Simulation summary

DFT (r2SCAN) run on amorphous InGaZnO4 of low density (5.53 g/cm³), O atom (of a hydroxyl; neighbours In at 2.26 Å (which has 6 O), In at 2.30 Å (6 O), In at 2.46 Å (6 O); H at 0.970 Å; 0.97 Å from the defect) at interstitial H (charge -1; as a hydroxyl; nearest metals In at 2.5 Å, In at 2.7 Å, Zn at 2.7 Å, In at 2.7 Å and In at 2.9 Å) (remark: such values missed their lab check; a learned potential made the glass; metals trap two of the electrons, and in HSE06 such forms are almost never as stable as charge +1; includes a lasting rearrangement of the glass; the sign means little, as η is near 1) finished: oxygen-17 quadrupolar coupling C_Q = -6.07 MHz, asymmetry parameter η of the electric field gradient tensor = 0.88